Relaxed structures from a DFT study of these cases:
- an O vacancy with added N near the interface of Al2O3 on 4H-SiC(0001)
- an O vacancy near the interface of Al2O3 on 4H-SiC(0001)

They can include metastable forms and reference structures, such as a clean host or a free molecule. Learned potentials proposed many of the starting structures, and made any amorphous part.

A periodic cell (Al50C75H4NO80Si75, charge +2, net moment 1 μB), relaxed in r2SCAN:
285
Lattice="11.0974 0 0 -0.4268 11.0892 0 0.2194 0.2714 24.2736" pbc="T T T"
C 8.171 0.786 0.118
C 10.316 3.067 0.214
C 7.304 3.738 0.205
C 4.27 4.436 0.171
C 6.47 6.649 0.217
C 0.418 8.196 0.203
C 5.57 9.623 0.176
C 0.046 0.086 0.267
C 5.167 1.512 0.31
C 3.408 7.518 0.274
C 8.663 8.901 0.252
C 2.565 10.481 0.27
C 2.206 2.334 0.361
C 1.273 5.223 0.36
C 9.446 5.966 0.421
Si 6.479 0.253 0.803
Si 8.597 2.508 0.787
Si 5.604 3.263 0.839
Si 4.733 6.18 0.769
Si 6.878 8.386 0.791
Si 0.455 1.834 0.882
Si 7.719 5.438 0.899
Si 1.691 7.003 0.873
Si 3.919 9.2 0.912
Si 0.867 9.87 0.888
Si 8.986 10.661 0.858
Si 3.489 1.066 0.983
Si 2.638 4.047 1.001
Si 9.899 7.68 0.988
Si 10.691 4.722 1.05
C 6.459 0.289 2.725
C 8.59 2.515 2.721
C 5.591 3.264 2.746
C 4.722 6.223 2.707
C 6.892 8.432 2.715
C 3.463 1.05 2.825
C 0.483 1.794 2.774
C 2.606 4.018 2.843
C 7.72 5.468 2.787
C 1.736 6.959 2.778
C 9.866 7.697 2.842
C 3.878 9.198 2.781
C 0.902 9.916 2.772
C 9.014 10.658 2.754
C 10.706 4.732 2.879
Si 1.746 0.549 3.418
Si 9.86 1.295 3.391
Si 6.884 2.021 3.362
Si 3.904 2.781 3.434
Si 8.984 4.228 3.429
Si 6.009 4.99 3.386
Si 3.037 5.75 3.422
Si 8.145 7.198 3.415
Si 5.177 7.94 3.368
Si 2.179 8.681 3.419
Si 10.288 9.427 3.421
Si 7.306 10.152 3.379
Si 4.336 10.903 3.417
Si 0.899 3.502 3.461
Si 0.045 6.467 3.463
C 1.75 0.545 5.306
C 9.863 1.293 5.292
C 6.874 2.025 5.272
C 3.893 2.768 5.314
C 0.902 3.501 5.335
C 8.996 4.245 5.313
C 6.012 4.995 5.281
C 3.035 5.733 5.313
C 0.044 6.465 5.337
C 8.142 7.213 5.316
C 5.167 7.944 5.285
C 2.184 8.68 5.315
C 10.293 9.428 5.307
C 7.301 10.155 5.285
C 4.318 10.898 5.306
Si 6.452 0.301 5.905
Si 3.456 1.04 5.926
Si 0.472 1.776 5.94
Si 8.576 2.522 5.916
Si 5.604 3.271 5.907
Si 2.611 4 5.941
Si 10.709 4.734 5.946
Si 7.718 5.483 5.928
Si 4.742 6.22 5.931
Si 1.752 6.953 5.948
Si 9.856 7.705 5.94
Si 6.861 8.444 5.94
Si 3.893 9.173 5.935
Si 0.901 9.91 5.94
Si 9.009 10.654 5.917
C 6.443 0.31 7.809
C 3.457 1.034 7.811
C 0.478 1.768 7.825
C 8.575 2.526 7.799
C 5.61 3.281 7.788
C 2.614 3.989 7.825
C 10.712 4.73 7.826
C 7.729 5.491 7.809
C 4.746 6.218 7.82
C 1.75 6.94 7.826
C 9.854 7.705 7.818
C 0.905 9.896 7.824
C 9.006 10.648 7.802
C 6.848 8.45 7.87
C 3.886 9.172 7.86
Si 8.166 0.802 8.4
Si 5.16 1.57 8.388
Si 10.284 2.998 8.441
Si 7.312 3.779 8.446
Si 4.321 4.491 8.443
Si 10.72 11.126 8.442
Si 2.188 2.264 8.461
Si 1.326 5.209 8.458
Si 9.437 5.98 8.454
Si 6.45 6.696 8.485
Si 3.451 7.421 8.46
Si 0.468 8.167 8.463
Si 8.574 8.929 8.47
Si 5.575 9.698 8.459
Si 2.595 10.408 8.473
C 8.154 0.788 10.283
C 5.16 1.591 10.252
C 10.272 2.971 10.325
C 4.322 4.47 10.34
C 9.459 5.984 10.324
C 3.421 7.368 10.339
C 10.713 11.102 10.321
C 2.208 2.24 10.378
C 7.324 3.784 10.359
C 1.326 5.163 10.351
C 6.464 6.663 10.37
C 0.479 8.141 10.356
C 8.56 8.921 10.351
C 2.6 10.394 10.382
C 5.527 9.57 10.677
Si 6.442 0.426 10.785
Si 0.473 1.741 10.919
Si 8.559 2.512 10.906
Si 5.627 3.284 10.923
Si 10.702 4.708 10.947
Si 8.992 10.639 10.925
Si 3.511 1.025 10.985
Si 2.623 3.969 10.961
Si 4.75 6.188 10.967
Si 1.721 6.862 10.977
Si 9.859 7.701 10.984
Si 3.754 9.049 10.995
Si 0.875 9.865 10.971
Si 7.806 5.505 11.053
Si 6.901 8.34 11.086
N 5.54 10.561 12.045
H 0.49 1.695 12.394
O 10.647 4.668 12.53
H 4.706 6.17 12.456
O 9.044 10.751 12.549
O 8.389 2.432 12.553
O 5.627 3.149 12.589
O 2.778 3.973 12.636
O 1.772 6.787 12.636
O 9.758 7.87 12.635
O 3.503 8.997 12.631
O 0.811 9.679 12.611
O 3.725 1.085 12.657
O 8.08 5.604 12.69
O 6.938 8.134 12.663
Al 4.142 10.562 13.384
Al 4.001 2.87 13.597
Al 8.185 7.389 13.619
Al 9.542 1.083 13.738
Al 9.38 4.222 13.665
Al 1.948 8.406 13.679
Al 10.172 9.45 13.704
Al 6.926 2.519 13.851
Al 2.534 5.399 13.935
O 10.289 2.666 14.133
O 10.476 11.158 14.403
O 7.881 1.032 14.521
O 7.792 3.832 14.644
O 8.711 8.915 14.626
O 2.686 10.126 14.579
O 5.217 2.031 14.663
O 3.933 4.392 14.729
O 2.84 7.057 14.731
O 2.056 1.722 14.814
O 0.444 8.724 14.784
Al 1.101 11.092 14.853
Al 0.693 2.816 15.037
O 1.255 4.554 14.968
O 9.78 5.333 15.049
O 5.134 10.433 15.023
O 7.618 6.835 15.27
Al 6.65 11.163 15.721
Al 7.954 5.177 15.789
Al 0.152 5.516 15.996
Al 3.822 9.619 16.039
Al 4.751 1.41 16.238
Al 8.146 8.402 16.23
Al 4.457 4.415 16.415
Al 2.849 7.17 16.488
O 10.967 2.391 16.62
Al 0.376 8.62 16.613
O 0.605 10.701 16.594
O 0.992 6.896 16.676
O 6.254 4.392 16.763
O 4.543 8.016 16.797
O 2.32 8.896 16.838
O 6.411 1.362 16.879
O 7.342 10.021 16.868
O 3.493 11.131 16.984
O 4.067 2.794 17.136
O 9.701 8.469 17.16
O 8.92 5.082 17.337
O 3.274 5.548 17.269
Al 0.248 0.952 17.557
O 0.361 4.698 17.637
Al 6.859 2.936 17.687
O 7.3 7.457 17.725
Al 10.053 3.571 17.751
Al 1.94 10.46 17.833
O 8.542 2.624 18.073
Al 5.631 7.787 18.186
O 1.865 1.114 18.364
Al 1.888 5.188 18.403
Al 8.665 6.505 18.369
O 9.675 11.22 18.542
Al 3.29 2.139 18.579
O 0.582 9.091 18.607
Al 7.111 10.326 18.66
O 5.541 9.486 18.883
Al 9.899 9.104 18.97
O 10.643 2.611 19.229
O 2.392 3.575 19.208
O 6.175 3.459 19.349
O 2.704 10.002 19.332
Al 9.159 1.462 19.391
O 9.831 7.269 19.44
O 7.37 0.823 19.547
O 4.606 1.195 19.471
O 5.36 6.461 19.497
O 8.182 9.325 19.601
O 1.693 6.45 19.676
Al 4.31 10.478 19.666
O 8.141 5.526 19.768
Al 1.779 8.432 19.816
Al 6.482 5.119 19.923
Al 1.023 2.845 20.103
Al 5.937 2.045 20.439
O 3.37 8.132 20.613
Al 9.432 6.297 20.924
O 1.527 1.368 21.037
Al 4.427 6.888 21.024
O 10.201 9.698 20.959
O 9.626 1.159 21.201
O 0.685 4.183 21.186
Al 1.511 5.819 21.411
Al 8.504 9.191 21.392
O 4.498 10.34 21.438
Al 11.167 0.262 21.471
O 1.36 9.113 21.512
O 4.433 2.56 21.603
O 3.423 5.479 21.598
O 11.027 6.842 21.746
O 8.278 7.405 21.718
O 7.209 2.339 21.791
O 6.439 5.146 21.773
O 5.71 7.88 21.854
O 9.248 4.695 22.017
Al 3.021 9.33 22.026
O 7.261 10.363 21.967
Al 3.001 1.448 22.108
Al 8.261 0.943 22.367
Al 7.655 3.96 22.505
Al -0.018 8.531 22.505
Al 5.744 9.601 22.476
Al 3.951 4.073 22.599
Al 6.873 6.786 22.556
Al 10.841 4.2 22.719
O 2.744 10.965 23.045
O 0.389 0.364 23.141
O 3.503 8.06 23.139
O 9.358 9.159 23.121
O 2.61 2.819 23.174
O 1.232 5.253 23.222
H 5.361 1.775 23.489
H 9.719 6.286 23.608

A periodic cell (Al50C75H4NO80Si75, charge +3), relaxed in r2SCAN:
285
Lattice="11.0974 0 0 -0.4268 11.0892 0 0.2194 0.2714 24.2736" pbc="T T T"
C 8.171 0.786 0.116
C 10.315 3.065 0.211
C 7.304 3.738 0.203
C 4.269 4.439 0.169
C 6.469 6.65 0.215
C 0.415 8.195 0.201
C 8.663 8.9 0.248
C 5.571 9.625 0.175
C 0.043 0.086 0.258
C 5.168 1.514 0.307
C 3.404 7.526 0.27
C 2.562 10.486 0.263
C 2.205 2.337 0.354
C 1.269 5.221 0.351
C 9.446 5.966 0.42
Si 6.482 0.253 0.802
Si 8.598 2.506 0.785
Si 5.607 3.263 0.839
Si 4.737 6.179 0.77
Si 6.878 8.384 0.791
Si 0.458 1.834 0.881
Si 7.718 5.435 0.898
Si 1.692 7.002 0.874
Si 3.924 9.203 0.915
Si 0.871 9.866 0.887
Si 8.985 10.659 0.858
Si 3.493 1.067 0.984
Si 2.644 4.046 1.001
Si 10.689 4.717 1.049
Si 9.9 7.677 0.988
C 6.457 0.291 2.724
C 8.588 2.515 2.72
C 5.59 3.266 2.745
C 4.719 6.225 2.706
C 6.891 8.433 2.714
C 3.462 1.051 2.823
C 0.482 1.794 2.772
C 2.603 4.019 2.841
C 7.718 5.469 2.785
C 1.735 6.959 2.777
C 9.864 7.697 2.841
C 3.877 9.2 2.782
C 0.901 9.917 2.77
C 9.014 10.659 2.753
C 10.705 4.732 2.878
Si 1.746 0.55 3.419
Si 9.859 1.295 3.391
Si 6.884 2.021 3.362
Si 3.905 2.781 3.435
Si 8.983 4.228 3.43
Si 6.01 4.99 3.387
Si 3.037 5.75 3.425
Si 8.144 7.197 3.415
Si 5.178 7.94 3.371
Si 2.179 8.681 3.42
Si 10.287 9.426 3.422
Si 7.306 10.151 3.379
Si 4.338 10.904 3.419
Si 0.899 3.502 3.462
Si 0.044 6.465 3.464
C 1.748 0.546 5.306
C 9.861 1.294 5.291
C 6.872 2.027 5.272
C 3.891 2.769 5.314
C 0.901 3.502 5.334
C 8.994 4.246 5.312
C 6.01 4.996 5.281
C 3.034 5.733 5.314
C 0.043 6.465 5.336
C 8.14 7.214 5.315
C 5.166 7.944 5.285
C 2.183 8.68 5.314
C 10.292 9.429 5.306
C 7.299 10.156 5.284
C 4.317 10.9 5.306
Si 6.451 0.303 5.905
Si 3.453 1.041 5.928
Si 0.47 1.777 5.942
Si 8.574 2.524 5.917
Si 5.602 3.273 5.909
Si 2.608 4.002 5.945
Si 10.707 4.736 5.948
Si 7.715 5.485 5.929
Si 4.74 6.222 5.933
Si 9.854 7.707 5.94
Si 6.86 8.445 5.94
Si 3.892 9.175 5.936
Si 0.899 9.912 5.941
Si 9.008 10.656 5.917
Si 1.749 6.955 5.95
C 6.444 0.314 7.808
C 3.456 1.034 7.811
C 0.477 1.769 7.825
C 8.573 2.528 7.799
C 5.608 3.282 7.789
C 2.612 3.989 7.827
C 10.71 4.73 7.826
C 7.727 5.492 7.81
C 4.744 6.218 7.82
C 1.748 6.94 7.826
C 9.852 7.705 7.817
C 0.904 9.896 7.823
C 9.006 10.649 7.8
C 6.846 8.451 7.869
C 3.885 9.172 7.861
Si 8.167 0.805 8.398
Si 5.157 1.572 8.388
Si 10.282 3 8.443
Si 7.308 3.78 8.45
Si 4.318 4.492 8.448
Si 10.719 11.127 8.443
Si 2.186 2.264 8.464
Si 1.324 5.209 8.461
Si 9.434 5.982 8.455
Si 6.446 6.698 8.486
Si 3.449 7.421 8.462
Si 0.466 8.168 8.464
Si 8.572 8.931 8.471
Si 5.576 9.702 8.455
Si 2.593 10.408 8.475
C 8.158 0.79 10.281
C 5.158 1.591 10.253
C 10.271 2.971 10.326
C 4.319 4.468 10.343
C 9.455 5.985 10.324
C 3.417 7.364 10.338
C 8.554 8.923 10.35
C 10.714 11.101 10.321
C 2.208 2.238 10.38
C 7.319 3.786 10.361
C 1.323 5.16 10.352
C 6.457 6.665 10.37
C 0.475 8.14 10.354
C 2.599 10.39 10.379
C 5.519 9.579 10.704
Si 6.448 0.435 10.771
Si 0.473 1.74 10.923
Si 8.559 2.515 10.912
Si 5.623 3.283 10.933
Si 10.7 4.706 10.95
Si 8.995 10.639 10.93
Si 3.509 1.02 10.986
Si 2.62 3.966 10.968
Si 4.746 6.183 10.972
Si 1.716 6.857 10.983
Si 9.858 7.697 10.99
Si 3.743 9.038 11
Si 0.873 9.862 10.974
Si 7.804 5.503 11.06
Si 6.904 8.332 11.093
N 5.532 10.546 12.017
H 0.489 1.695 12.397
O 10.638 4.671 12.531
H 4.704 6.171 12.46
O 8.385 2.433 12.553
O 5.618 3.143 12.594
O 2.773 3.968 12.64
O 1.77 6.786 12.637
O 9.757 7.871 12.635
O 3.504 8.996 12.634
O 0.813 9.674 12.611
O 9.041 10.753 12.551
O 3.731 1.067 12.655
O 8.074 5.609 12.691
O 6.938 8.14 12.668
Al 4.139 10.557 13.395
Al 3.98 2.857 13.616
Al 8.185 7.391 13.627
Al 9.544 1.083 13.744
Al 9.379 4.221 13.674
Al 1.945 8.402 13.687
Al 10.179 9.448 13.713
Al 6.92 2.519 13.857
Al 2.536 5.397 13.943
O 10.292 2.667 14.132
O 10.488 11.161 14.397
O 7.88 1.03 14.518
O 7.791 3.832 14.645
O 8.713 8.917 14.627
O 2.686 10.128 14.581
O 5.213 2.022 14.665
O 3.931 4.388 14.733
O 2.842 7.057 14.732
O 2.072 1.74 14.793
O 0.442 8.713 14.786
Al 1.112 11.108 14.854
Al 0.697 2.823 15.035
O 1.252 4.559 14.967
O 5.14 10.421 15.014
O 9.777 5.336 15.051
O 7.616 6.837 15.273
Al 6.652 11.159 15.72
Al 7.948 5.178 15.793
Al 0.15 5.521 15.997
Al 3.827 9.616 16.041
Al 4.756 1.413 16.247
Al 8.147 8.402 16.233
Al 4.46 4.417 16.418
Al 2.853 7.17 16.49
O 10.976 2.389 16.617
Al 0.381 8.618 16.614
O 0.615 10.711 16.59
O 0.998 6.895 16.683
O 6.258 4.394 16.761
O 4.547 8.016 16.796
O 2.323 8.897 16.837
O 6.417 1.361 16.879
O 7.343 10.021 16.869
O 3.501 11.13 16.984
O 4.072 2.797 17.14
O 9.705 8.469 17.158
O 8.919 5.079 17.338
O 3.279 5.55 17.27
Al 0.254 0.955 17.561
O 0.36 4.697 17.635
Al 6.866 2.936 17.683
Al 10.056 3.57 17.747
O 7.305 7.457 17.727
Al 1.945 10.462 17.832
O 8.548 2.618 18.068
Al 5.635 7.787 18.183
O 1.872 1.117 18.368
Al 1.887 5.191 18.397
Al 8.669 6.504 18.368
O 9.684 11.216 18.546
Al 3.294 2.145 18.582
O 0.583 9.095 18.604
Al 7.111 10.327 18.659
O 5.544 9.484 18.886
Al 9.899 9.106 18.961
O 10.648 2.606 19.224
O 2.395 3.58 19.209
O 6.181 3.457 19.346
O 2.707 10 19.332
Al 9.163 1.46 19.387
O 9.833 7.272 19.441
O 4.608 1.196 19.473
O 5.364 6.459 19.491
O 7.372 0.824 19.55
O 8.186 9.329 19.599
O 1.693 6.452 19.673
Al 4.312 10.48 19.662
O 8.145 5.527 19.77
Al 1.78 8.432 19.809
Al 6.486 5.117 19.917
Al 1.027 2.844 20.098
Al 5.948 2.041 20.431
O 3.368 8.128 20.615
Al 9.432 6.298 20.922
O 1.529 1.369 21.039
Al 4.429 6.883 21.01
O 10.203 9.692 20.971
O 9.63 1.157 21.2
O 0.688 4.181 21.185
Al 1.512 5.818 21.401
Al 8.501 9.19 21.386
O 4.496 10.341 21.438
Al 11.171 0.26 21.464
O 1.361 9.116 21.511
O 4.437 2.562 21.604
O 3.423 5.481 21.598
O 11.029 6.838 21.749
O 8.278 7.406 21.72
O 7.211 2.338 21.792
O 6.436 5.144 21.77
O 5.703 7.877 21.855
O 9.247 4.695 22.018
Al 3.023 9.329 22.016
O 7.261 10.361 21.968
Al 3.008 1.45 22.1
Al 8.262 0.942 22.36
Al 7.655 3.959 22.499
Al 6.871 6.785 22.55
Al -0.022 8.533 22.491
Al 5.743 9.6 22.47
Al 3.958 4.075 22.59
Al 10.839 4.197 22.711
O 2.743 10.966 23.048
O 0.387 0.365 23.14
O 3.499 8.068 23.145
O 9.354 9.157 23.125
O 2.612 2.819 23.175
O 1.232 5.251 23.223
H 5.362 1.778 23.487
H 9.718 6.286 23.606

A periodic cell (Al50C75H4NO80Si75, charge +1), relaxed in r2SCAN:
285
Lattice="11.0974 0 0 -0.4268 11.0892 0 0.2194 0.2714 24.2736" pbc="T T T"
C 8.167 0.786 0.121
C 10.316 3.069 0.219
C 7.304 3.737 0.21
C 4.27 4.429 0.173
C 6.473 6.646 0.221
C 0.427 8.197 0.207
C 5.574 9.618 0.178
C 0.047 0.08 0.293
C 5.164 1.506 0.313
C 3.417 7.503 0.28
C 8.666 8.904 0.256
C 2.578 10.466 0.286
C 2.203 2.326 0.374
C 1.281 5.225 0.375
C 9.449 5.969 0.425
Si 6.474 0.254 0.798
Si 8.595 2.511 0.785
Si 5.597 3.261 0.835
Si 4.728 6.18 0.76
Si 6.88 8.39 0.785
Si 0.448 1.83 0.878
Si 7.719 5.441 0.897
Si 1.691 7.006 0.866
Si 3.912 9.196 0.9
Si 0.863 9.886 0.882
Si 8.989 10.672 0.851
Si 3.481 1.062 0.98
Si 2.627 4.045 0.997
Si 10.694 4.73 1.048
Si 9.902 7.689 0.984
C 6.459 0.286 2.725
C 8.59 2.513 2.724
C 5.593 3.26 2.747
C 4.725 6.217 2.707
C 6.894 8.429 2.715
C 3.463 1.047 2.827
C 0.482 1.793 2.777
C 2.608 4.015 2.846
C 7.722 5.465 2.788
C 1.739 6.958 2.779
C 9.868 7.696 2.844
C 3.881 9.193 2.779
C 0.905 9.914 2.779
C 9.012 10.656 2.756
C 10.708 4.731 2.881
Si 1.745 0.547 3.414
Si 9.86 1.293 3.388
Si 6.883 2.019 3.356
Si 3.903 2.779 3.428
Si 8.986 4.228 3.425
Si 6.008 4.989 3.38
Si 3.037 5.749 3.413
Si 8.146 7.198 3.408
Si 5.176 7.938 3.358
Si 2.179 8.681 3.412
Si 10.29 9.43 3.415
Si 7.306 10.151 3.373
Si 4.333 10.899 3.408
Si 0.9 3.501 3.456
Si 0.048 6.469 3.458
C 1.75 0.544 5.307
C 9.863 1.291 5.294
C 6.875 2.023 5.272
C 3.894 2.766 5.314
C 0.903 3.499 5.335
C 8.997 4.243 5.313
C 6.013 4.992 5.281
C 3.036 5.731 5.311
C 0.045 6.464 5.338
C 8.143 7.211 5.315
C 5.168 7.941 5.283
C 2.184 8.678 5.316
C 10.293 9.427 5.307
C 7.301 10.153 5.286
C 4.318 10.896 5.305
Si 6.452 0.298 5.898
Si 3.457 1.038 5.92
Si 0.473 1.774 5.936
Si 8.576 2.52 5.911
Si 5.605 3.269 5.902
Si 2.613 3.999 5.935
Si 10.711 4.733 5.941
Si 7.718 5.481 5.922
Si 4.744 6.218 5.924
Si 1.754 6.952 5.942
Si 9.857 7.703 5.934
Si 6.862 8.441 5.932
Si 3.894 9.171 5.926
Si 0.902 9.908 5.934
Si 9.01 10.652 5.912
C 6.443 0.309 7.808
C 3.457 1.032 7.811
C 0.478 1.767 7.825
C 8.575 2.525 7.799
C 5.611 3.279 7.788
C 2.615 3.987 7.824
C 10.713 4.728 7.826
C 7.73 5.489 7.809
C 4.747 6.216 7.819
C 1.751 6.939 7.825
C 9.854 7.703 7.817
C 0.905 9.895 7.824
C 9.007 10.646 7.802
C 6.849 8.447 7.868
C 3.886 9.17 7.858
Si 8.166 0.8 8.397
Si 5.16 1.568 8.385
Si 10.285 2.997 8.437
Si 7.312 3.777 8.443
Si 4.322 4.489 8.439
Si 9.437 5.979 8.45
Si 5.576 9.695 8.445
Si 10.72 11.124 8.438
Si 2.189 2.262 8.457
Si 1.327 5.207 8.454
Si 6.451 6.694 8.48
Si 3.452 7.419 8.457
Si 0.469 8.165 8.458
Si 8.575 8.927 8.467
Si 2.596 10.406 8.47
C 8.152 0.786 10.283
C 5.16 1.588 10.252
C 10.272 2.97 10.325
C 4.323 4.468 10.34
C 9.46 5.983 10.323
C 3.422 7.367 10.339
C 10.713 11.1 10.32
C 2.208 2.24 10.377
C 7.324 3.783 10.358
C 1.327 5.162 10.351
C 6.464 6.662 10.37
C 0.479 8.139 10.355
C 8.56 8.919 10.35
C 2.6 10.393 10.381
C 5.528 9.571 10.685
Si 6.44 0.418 10.783
Si 0.473 1.74 10.916
Si 8.558 2.51 10.903
Si 5.627 3.281 10.921
Si 10.702 4.707 10.944
Si 8.991 10.637 10.922
Si 3.511 1.025 10.982
Si 2.623 3.968 10.959
Si 4.751 6.186 10.963
Si 1.722 6.861 10.976
Si 9.859 7.699 10.982
Si 3.756 9.049 10.994
Si 0.874 9.863 10.968
Si 7.806 5.503 11.05
Si 6.901 8.339 11.085
N 5.543 10.564 12.055
H 0.489 1.693 12.391
O 10.648 4.667 12.529
H 4.706 6.168 12.453
O 9.043 10.75 12.547
O 8.387 2.429 12.552
O 5.625 3.148 12.59
O 2.778 3.974 12.637
O 1.773 6.787 12.636
O 9.76 7.869 12.634
O 3.503 8.998 12.632
O 0.81 9.676 12.609
O 3.723 1.087 12.656
O 8.082 5.6 12.689
O 6.941 8.13 12.662
Al 4.142 10.563 13.385
Al 3.998 2.868 13.597
Al 8.188 7.388 13.619
Al 9.539 1.084 13.734
Al 9.377 4.225 13.661
Al 1.947 8.409 13.679
Al 10.173 9.451 13.703
Al 6.924 2.519 13.851
Al 2.533 5.4 13.936
O 10.286 2.667 14.13
O 10.476 11.16 14.399
O 7.88 1.032 14.521
O 7.79 3.833 14.643
O 8.713 8.913 14.627
O 2.685 10.129 14.577
O 5.214 2.029 14.664
O 3.932 4.391 14.732
O 2.84 7.058 14.733
O 2.053 1.725 14.81
O 0.443 8.731 14.786
Al 1.098 11.095 14.858
Al 0.689 2.819 15.035
O 1.253 4.556 14.968
O 9.78 5.332 15.046
O 5.136 10.428 15.023
O 7.618 6.833 15.268
Al 6.648 11.164 15.723
Al 7.954 5.176 15.792
Al 0.149 5.517 16
Al 3.822 9.62 16.041
Al 4.75 1.416 16.243
Al 8.145 8.403 16.233
Al 4.455 4.417 16.42
Al 2.845 7.172 16.491
O 10.965 2.396 16.616
Al 0.372 8.625 16.619
O 0.601 10.71 16.596
O 0.988 6.901 16.672
O 6.254 4.39 16.765
O 4.539 8.014 16.802
O 2.318 8.9 16.833
O 6.412 1.368 16.878
O 7.342 10.022 16.865
O 3.491 11.135 16.976
O 4.065 2.797 17.141
O 9.698 8.471 17.162
O 8.927 5.091 17.334
O 3.27 5.549 17.271
Al 0.246 0.965 17.569
O 0.366 4.701 17.641
Al 6.856 2.936 17.702
O 7.294 7.455 17.722
Al 10.056 3.576 17.755
Al 1.938 10.465 17.832
O 8.543 2.636 18.081
Al 5.626 7.786 18.199
O 1.87 1.118 18.36
Al 1.89 5.189 18.418
Al 8.661 6.51 18.373
O 9.665 11.221 18.532
Al 3.292 2.141 18.59
O 0.584 9.091 18.602
Al 7.114 10.325 18.663
O 5.54 9.49 18.876
Al 9.902 9.11 18.985
O 10.658 2.596 19.213
O 2.391 3.576 19.214
O 2.704 10.01 19.328
Al 9.155 1.46 19.394
O 6.167 3.464 19.356
O 9.833 7.268 19.439
O 7.373 0.824 19.535
O 4.611 1.194 19.466
O 5.356 6.466 19.508
O 8.178 9.317 19.6
O 1.694 6.454 19.683
Al 4.311 10.474 19.674
O 8.139 5.526 19.765
Al 1.782 8.438 19.823
Al 6.479 5.126 19.937
Al 1.022 2.847 20.114
Al 5.92 2.055 20.457
O 3.38 8.145 20.604
Al 9.436 6.299 20.93
O 10.2 9.714 20.938
O 1.524 1.37 21.035
Al 4.422 6.899 21.052
O 9.621 1.171 21.196
O 0.672 4.191 21.18
Al 1.505 5.824 21.428
Al 8.511 9.193 21.399
O 4.51 10.34 21.437
Al 11.16 0.269 21.486
O 1.362 9.11 21.511
O 4.424 2.56 21.6
O 3.42 5.477 21.598
O 11.026 6.852 21.743
O 8.278 7.406 21.713
O 7.207 2.343 21.789
O 6.445 5.151 21.777
O 5.722 7.886 21.853
O 9.249 4.698 22.017
Al 3.022 9.337 22.042
O 7.267 10.369 21.963
Al 2.988 1.442 22.125
Al 8.263 0.948 22.377
Al 7.656 3.962 22.515
Al -0.004 8.531 22.527
Al 5.753 9.606 22.483
Al 3.937 4.07 22.611
Al 6.879 6.79 22.564
Al 10.843 4.204 22.731
O 2.754 10.962 23.038
O 0.387 0.355 23.141
O 3.507 8.043 23.126
O 9.366 9.156 23.114
O 2.603 2.819 23.174
O 1.229 5.253 23.219
H 5.357 1.768 23.493
H 9.722 6.29 23.611
